At the HSE06 on r²SCAN geometries level, a Ga atom (bonded to 5 O; 2.50 Å from the defect) at interstitial H (charge -1; as a hydroxyl; nearest metals Ga at 2.5 Å, Ga at 2.5 Å, Ga at 2.6 Å, Ga at 2.6 Å and Ga at 3.0 Å) in amorphous ternary oxide containing indium and gallium in a mole ratio of 1 to 5 (remark: such values missed their lab check; a learned potential made the glass; metals trap two of the electrons, and in HSE06 such forms are almost never as stable as charge +1) shows a quadrupole coupling C_Q of ⁷¹Ga of 19.4 MHz. According to LC-ωPBE-D3(BJ)/SMD//B3LYP-D4, Sn–O bond scission in Sn(OH)$_3$-OSn(OH)$_3$, a molecular model of SnO$_2$, via acidic hydrolysis with H$_3$O⁺ in water (1 M etchant, +6 explicit H2O, hydrolytic cleavage) (remark: this method missed its lab check; the metal has fewer neighbors than in many solids, so may react far more easily than its film; the metal may hold too few waters; ωB97M-V's barriers on metals are below measured ones; forms with a further bridge, which can be much lower, were left out) has a Gibbs energy barrier at 25 °C (largest rise from the reactants or any minimum reached first) of 60.6 kJ/mol and a log10 of the Eyring rate per bond in s⁻¹ (25 °C, 1 mol/L of etchant) of 2.2. At the rev-vdW-DF2 level, the reaction SiH3N(CH3)2* → SiH2N(CH3)2* + H* on Si-terminated IrSi(011) (axes b < a < c) precovered with 3.8 N(CH3)2 per nm² (in-plane cell area 1.57 nm²) (remark: this method missed its lab check on clean surfaces' barriers; the layer rearranges into a higher form than its reference, and a lower one may exist; the clean surface's value is doubtful) shows an energy of the transition state less that on the clean surface, both relative to the gas of 1.23 eV. According to DD-PBE0 on HSE06 geometries, a Si-on-Hf antisite adjacent to Y at the Hf position in hafnon (hafnium orthosilicate) (charge 0, spin 1/2, about Cs symmetry, nucleus: Si with 5 O at 1.72 to 1.83 Å and 1 Si at 2.51 Å, part of the defect, 2.72 Å from the atom with the most spin) (remark: a lower, rearranged state exists; the isotropic part lacks core polarization) has an isotropic ²⁹Si hyperfine coupling a of 0.12 MHz and an axial ²⁹Si hyperfine coupling b (A∥ = a + 2b) of -0.55 MHz. At the rev-vdW-DF2//r²SCAN+rVV10 level, the reaction Mg* + 2 iPrOH(g) → Mg vacancy holding 2 H + Mg(OiPr)2(g) at a top Mg atom (originally bonded to 5 O) on clean MgO(100) surface (surface area of 1.41 nm² per cell) (remark: r2SCAN+rVV10 missed its lab check on which materials etch) shows an overall reaction energy per atom removed of 2.64 eV. At the level of a mean-field microkinetic model on RPBE//rev-vdW-DF2 (worse than guessing on published processes), thermal ALD of Ru on Ru(10-15) from Ru(Me-amd)2(CO)2, then O3, then H2 (doses: 10 Pa for 2 s then 100 Pa for 10 s then 100 Pa for 10 s, with 5 s purges, Me-amd: N,N'-dimethylacetamidinate) (remark: this model missed its lab check; every site acts as a step edge in the model; the precursor already loosens a ligand as it lands; the model has no sink for the precursor's carbon, so any that stays limits growth; unlimited, CVD-like growth from an endless supply of gas) shows a net Ru growth per cycle (100 °C) of 0.22 atoms/nm². At the r2SCAN level, ruthenium monosilicide (RuSi) [Pm$\bar{3}$m, no. 221] ((111) equi-biaxial tensile straining with free Poisson relaxation perpendicular to the plane) (remark: past the first instability in r2SCAN) shows a strain normal to the plane (at 6% biaxial strain) of -4.6 %, a strain normal to the plane (at 8% biaxial strain) of -5.5 %, a strain normal to the plane (at 10% biaxial strain) of -6.1 %, a strain normal to the plane (at 12% biaxial strain) of -6.6 %, a strain normal to the plane (at 14% biaxial strain) of -7.0 % and a strain normal to the plane (at 16% biaxial strain) of -7.4 %. According to LDA, HfO$_2$:Be (3.12 cat%) in the monoclinic P21/c phase with compensating V_O on 1.56% of sites (in-plane lattice fixed to the polar phase's (111) plane at -2% biaxial strain, most stable orientation of this phase, one Hf$_{31}$BeO$_{63}$ special quasirandom structure) (remark: not checked against measurements; the monoclinic phase is strongly distorted) has a shortest edge of the pseudocubic cell of 5.000 Å, a middle edge of the pseudocubic cell of 5.080 Å and a longest edge of the pseudocubic cell of 5.249 Å. At the LAK on r²SCAN geometries level, an O atom (bonded to 3 Ga; 3.01 Å from the defect) at an O vacancy (charge 0; the missing O was bonded to 2 Ga and 1 Zn; nearest metals Ga at 1.5 Å, Ga at 1.5 Å, Zn at 2.3 Å, Ga at 2.9 Å and Ga at 3.3 Å) in amorphous ternary oxide containing gallium and zinc in a mole ratio of 2 to 1 (remark: such values missed their lab check; a learned potential made the glass) shows a quadrupole coupling C_Q of ¹⁷O of 5.38 MHz. At the r2SCAN level, interstitial H in Cu2O [Pn-3m] (net spin 1 μB at charge 0 and 0 μB at charge -1, in a metastable form at charge -1) (remark: one charge would lose its carrier to a band; such values missed their lab check) shows a relaxation energy (charge 0, from the geometry of charge -1) of 0.07 eV, a Huang Rhys factor (charge 0, from the geometry of charge -1) of 3.5, an effective phonon energy (charge 0, along the 0/-1 configuration coordinate) of 13 meV, a relaxation energy (charge -1, from the geometry of charge 0) of 0.07 eV, a Huang Rhys factor (charge -1, from the geometry of charge 0) of 3.3 and an effective phonon energy (charge -1, along the 0/-1 configuration coordinate) of 12 meV. At the r²SCAN+rVV10 level, the band of the twist of CH2 bonded to C and N (mixed with the wag of CH2 bonded to C and N; one mode per cell) at the reacting site after the step (O)2Hf(NEtMe)2* + H2O → (O)2Hf(NEtMe)(OH)* + HNEtMe (earlier: Hf(NEtMe)4 binds at O-H and loses NEtMe as HNEtMe, then the grafted group loses NEtMe as HNEtMe to another O-H) on amorphous SiO$_2$ with 4.1 OH/nm² (in-plane cell area of 1.5 nm²) (remark: one small patch, and a learned potential made the glass; the product may have lower forms) shows a share of the named motion in the band of 53 %. According to r²SCAN on HSE06 geometries, Nb at the Hf position adjacent to Y at the Hf position in monoclinic hafnia [P2$_1$/c, no. 14] (charge -1, spin 1/2, about C1 symmetry, nucleus: O with 3 Hf at 2.10 to 2.28 Å and 1 Nb at 2.22 Å, 2.22 Å from the atom with the most spin) (remark: in a test radical the isotropic part was over 25% off the all-electron value) has an isotropic ¹⁷O hyperfine coupling a of -2.67 MHz and an axial ¹⁷O hyperfine coupling b (A∥ = a + 2b) of -3.29 MHz.